- boron nitride (BN) (F-43m), Fe at an interstitial site (Fe_i), net charge +2 e: r2SCAN (remark: rough, as a distortion around the defect is nearly unstable) radial force constant of the shortest Fe–B pair 17.4 eV/Å², bond-stretching force constant between iron and each of its 2nd to 4th closest boron atoms 16.0 eV/Å², Fe–N stretching force constant for the 3 nearest N neighbors 17.7 eV/Å², Fe–N stretching force constant for the 4th to 6th nearest N atoms 15.2 eV/Å²